Computed values

- α-cristobalite SiO2(101) surface with 4.9 single silanol groups per nm², band of the O-H stretch of hydrogen-bonded OH bonded to Si (the lower in wavenumber of 2 such; one mode per cell) at the reacting site after the step Mg-O-H* + Hf(NMe2)4 → Mg-O-Hf(NMe2)3* + HNMe2 (earlier: MgCp2 binds at O-H and loses Cp as CpH, then H2O replaces the grafted group's Cp with OH, releasing CpH), 1.6 nm² cell: GGA-PBEsol (remark: such values missed their lab check in r2SCAN+rVV10; the product may have lower forms) vibrational frequency in the harmonic approximation 2419 cm^-1